Simulation summary

We ran a collision-limit estimate on ωB97M(2)//PBE0-D3(BJ) on the gas-phase reaction IrI2 → IrI + I (remark: not checked against measurements; spin-orbit coupling is treated only roughly) and found that its log10 of an upper bound on the high-pressure rate constant in s⁻¹ (200 °C) is -14.6, its log10 of an upper bound on the high-pressure rate constant in s⁻¹ (300 °C) is -9.1 and its log10 of an upper bound on the high-pressure rate constant in s⁻¹ (400 °C) is -5.3.
We ran r2SCAN ΔSCF on r2SCAN+rVV10 geometries on an O atom (bonded to C, and to Hf of the surface) of intact adsorbed acetylacetone (enol) on fluorinated monoclinic HfO2(-111) surface (18.3 F/nm²) (0.76 nm⁻² coverage) (remark: not checked against measurements; the surface is metastable, as it has a lower form; a bond of the surface opens) and found that its core-level O 1s binding-energy shift (relative to O bonded to C in gaseous Hacac) is 2.45 eV, its initial-state part of the O 1s shift (relative to O bonded to C in gaseous Hacac) is 3.59 eV and its final-state (screening) part of the O 1s shift (relative to O bonded to C in gaseous Hacac) is -1.14 eV.
We ran transition-state theory on HSE06-D3(BJ)//r2SCAN+rVV10 on tricarbonyl(trimethylenemethane)ruthenium adsorbed on a full inhibitor layer of (dimethylamino)trimethylsilane (bound by SiMe3(NMe2) + H* → SiC3H9* + C2H7N; 3.9 per nm²), less one molecule per cell, on amorphous Ta2O5 with 4.7 OH per nm² (1.27 nm² cell) (remark: not checked against measurements; one patch of a glass that a learned potential made; the slab has a lower form; with estimated vibrations) and found that its log10 of the rate constant of molecular desorption in s⁻¹ (150 °C) is 12.4.
When Hf2InC MAX phase in P63/mmc is calculated with r2SCAN + Boltzmann transport with electron-phonon scattering (remark: this method missed its lab check), the phonon-limited resistivity at 295 K (along a) is 9.02 μΩ cm, the phonon-limited resistivity at 295 K (along c) is 44.1 μΩ cm, the phonon-limited resistivity at 295 K (from the conductivity's mean over directions) is 12.3 μΩ cm and the electron mean free path at 295 K, as ρλ over the phonon-limited resistivity is 16.2 nm.